DFT results

## Sb-doped tetragonal (P42/nmc) Hf0.5Zr0.5O2 with Sb on 12.5% of cation sites and compensating vacancies on 3.12% of O sites, stress-free, one quasi-random Hf14Zr14Sb4O62 cell
PBEsol results
remark: not checked against measurements; the tetragonal cell is distorted, and is tetragonal only on average
shortest edge of the pseudocubic cell: 5.077 Å
middle edge of the pseudocubic cell: 5.109 Å
longest edge of the pseudocubic cell: 5.219 Å

## 180° domain wall on the (31-40) plane in wurtzite ZnS, an IDB* with a kink every 3½ cells, whose step moves those kinks
r²SCAN+rVV10 results
remark: not checked against measurements; small changes of the gap are unreliable
calculated band gap (of a single domain, on the supercell's k-mesh): 2.78 eV
calculated band gap (with the walls, on the supercell's k-mesh): 2.81 eV
valence band edge relative to a single domain's: 0.00 eV
conduction band edge relative to a single domain's: 0.03 eV

## a-In–Ga–Zn–O with cation ratio In:Ga:Zn = 10:1:1, In atom (bonded to 6 O; to 5 O without the defect; 3.04 Å from the defect) at an O vacancy holding one H (charge -1; as H on metal; the missing O was bonded to 4 In; nearest metals In at 1.7 Å, In at 1.9 Å, In at 2.2 Å, In at 3.1 Å and In at 3.7 Å)
r²SCAN results
remark: not checked against measurements; a learned potential made the glass; it may ionize in a larger cell; metals trap two of the electrons, and in HSE06 such forms are almost never as stable as charge +1; without the cell's charged background, about 0.2 eV higher per unit of positive charge; with the core hole its sign may differ
initial-state In 1s binding-energy shift (relative to its element's mean in the defect-free film): 0.19 eV
initial-state In 1s binding-energy shift (relative to the same atom without the defect): -0.12 eV

## isolated Rh atom on substrate-free 1T-HfSe2 single layer with a cross-layer Se vacancy pair on nearest-neighbour top and bottom sites, where it lands, in a periodic sheet of 46 atoms
HSE06+rVV10 on r²SCAN+rVV10 geometries results
remark: the spin state depends on the k-mesh
highest filled level relative to the vacuum (on the atom's side): -4.96 eV
lowest empty level relative to the vacuum (on the atom's side): -4.62 eV

## P63mc ZnO containing 2.6×10²¹ cm⁻³ of Mo_Zn substitutional defects (6.25% of Zn sites), periodic array of neutral dopants, at the undoped r2SCAN lattice, no spin-orbit coupling
LAK on r²SCAN geometries results
remark: the same calculation in HSE06 missed its lab check
calculated change in the band gap on doping (between the host-like band edges): 0.026 eV

## GaAs (F-43m) at a substitutional Zn doping level of 3.4×10²⁰ cm⁻³ (Ga-site dopant fraction x = 1.56%), periodic array of neutral dopants, at the undoped r2SCAN lattice, no spin-orbit coupling
r²SCAN results
remark: not checked against measurements
Fermi level below the valence band edge: 0.141 eV
Fermi level below the conduction band edge: 1.050 eV

## aqueous cleavage of the Ge-Ge bond of GeH2(GeH3)-GeH3 (a cluster model of germanium) by HF with H3O⁺, 3 further explicit waters, etchant at 1 mol/L, its parts already together, direct path with no adduct
LC-ωPBE-D3(BJ)/SMD//B3LYP-D4 results
remark: this method missed its lab check; ωB97M-V's barriers for Ge and SiGe are far above those from measured etch rates
Gibbs energy barrier at 25 °C (largest rise from the reactants or any minimum reached first): 188.0 kJ/mol
log10 of the Eyring rate per bond in s⁻¹ (25 °C, 1 mol/L of preassociated etchant): -20.1

## germanium–molybdenum neutral-atom pair in isolation, lowest electronic state found, relative to the separate atoms
scalar-relativistic PBE0 results
remark: not checked against measurements
interaction energy (1.3 Å apart): 41.02 eV
interaction energy (1.4 Å apart): 25.70 eV
interaction energy (1.5 Å apart): 15.70 eV
interaction energy (1.6 Å apart): 9.161 eV
interaction energy (1.8 Å apart): 2.141 eV
interaction energy (2 Å apart): -0.610 eV

## GaN in P63mc, ordered alloy with In on 1 of 6 Ga sites, wurtzite structure, neutral Ga5InN6 cell of symmetry P31m, in shear on (10-10) along [-12-10], other stresses relaxed
r²SCAN results
distance between the Ga-N neighbours that the load stretches most (at 17.5% shear strain): 1.978 Å
distance between the Ga-N neighbours that the load stretches most (at 21% shear strain): 1.993 Å
distance between the Ga-N neighbours that the load stretches most (at 24.5% shear strain): 2.009 Å
distance between the Ga-N neighbours that the load stretches most (at 28% shear strain): 2.027 Å
distance between the Ga-N neighbours that the load stretches most (at 31.5% shear strain): 2.046 Å

## a-In–Ga–Zn–O with cation ratio In:Ga:Zn = 2:1:1, O atom (neighbours Zn at 1.93 Å (which has 4 O), In at 2.09 Å (6 O), In at 2.13 Å (5 O); 2.47 Å from the defect) at interstitial H (charge -1; as H on metal; nearest metals In at 1.8 Å, In at 2.3 Å, Zn at 2.4 Å, Zn at 3.0 Å and Zn at 3.1 Å)
r²SCAN ΔSCF results
remark: not checked against measurements; a learned potential made the glass; usually not the lowest form at this charge; without the cell's charged background, about 0.2 eV higher per unit of positive charge
core-level O 1s binding-energy shift (relative to its element's mean in the defect-free film): -0.69 eV

## 3C-SiC in F-43m, interstitial N
HSE06 results
distance from the N atom to its nearest neighbour, C (charge +2): 1.27 Å
distance from the N atom to its nearest neighbour, C (charge +1): 1.33 Å
distance from the N atom to its nearest neighbour, C (charge 0): 1.38 Å
distance from the N atom to its nearest neighbour, C (charge -1): 1.41 Å

## In2O3 (amorphous), O atom (bonded to 3 In; 3.75 Å from the defect) at an O vacancy (charge 0; the missing O was bonded to 4 In; nearest metals In at 1.8 Å, In at 2.2 Å, In at 2.9 Å, In at 3.0 Å and In at 3.1 Å)
r²SCAN results
remark: not checked against measurements; a learned potential made the glass; it may ionize in a larger cell; includes a lasting rearrangement of the glass; with the core hole its sign may differ
initial-state O 1s binding-energy shift (relative to its element's mean in the defect-free film): 0.08 eV
initial-state O 1s binding-energy shift (relative to the same atom without the defect): -0.15 eV

## SiBrCl2* → SiCl2* + Br* on Si-terminated TiSi(210) (b < c < a)
optB88-vdW//rev-vdW-DF2 results
remark: the same calculation in rev-vdW-DF2 missed its lab check
activation barrier from the adsorbed reactant: 0.06 eV

## pair of (001) TiN electrodes separated by amorphous HfO2 and amorphous SiO2 (stack enriched in O by 1.7 atoms/nm²), interstitial H (2.3 Å into the amorphous SiO2 from the electrode's outer plane; nearest its centre are H at 0.0 Å, O at 1.0 Å and O at 1.9 Å) in a stack
PBEsol on r²SCAN geometries results
remark: atoms' shifts narrowly missed their lab check; one small model of the interface
initial-state Si 2p binding-energy shift caused by the defect (one atom 3.6 Å from the defect's centre): 0.15 eV
initial-state O 1s binding-energy shift caused by the defect (one atom 3.6 Å from the defect's centre, the lower in value of 2 sorts there): -0.02 eV
initial-state O 1s binding-energy shift caused by the defect (one atom 3.6 Å from the defect's centre, the higher in value of 2 sorts there): 0.32 eV
initial-state N 1s binding-energy shift caused by the defect (one atom 3.6 Å from the defect's centre): 0.10 eV

## intermetallic Ca3Au4 in #148, r2SCAN structure
PBEsol results
ballistic conductance per area (across the (0001) plane): 0.350 ×10¹⁵ S/m²
ballistic conductance per area (across the (10-10) plane): 0.317 ×10¹⁵ S/m²
ballistic conductance per area (across the (11-20) plane): 0.315 ×10¹⁵ S/m²
ballistic conductance per area (across the (10-11) plane): 0.349 ×10¹⁵ S/m²

## gaseous ZrO(OH)2, name: dihydroxooxozirconium
CCSD(T)//ωB97X-D3(BJ) results
remark: not checked against measurements
vertical ionization energy: 10.67 eV
adiabatic ionization energy: 9.56 eV
vertical electron affinity: 0.95 eV
adiabatic electron affinity: 1.16 eV
anion vertical detachment energy: 1.25 eV